DFT results

[r2SCAN+rVV10] Al4 cluster on Cu(111), unreacted with the surface (remark: this method missed its lab check; a larger cell may hold a lower, longer shape): energy of the heaped or upright form less the flat-lying form = 0.71 eV
[HSE06-D3(BJ)//r2SCAN+rVV10] amorphous Si3N4 with 4.3 NH2 and 4.3 NH per nm², inhibitor layer of ethanol (bound by EtOH → C2H5O* + H*, opening a bond of the surface), 1.16 nm² cell (remark: r2SCAN+rVV10 missed its lab check on layers' densities and losses; one more molecule would fit; one patch of a glass that a learned potential made; sensitive to the site; the slab has a lower form; this layer may not form): θ_sat, until sites run out or further molecules gain over 1.0 eV less than the first = 1.7 molecules per nm²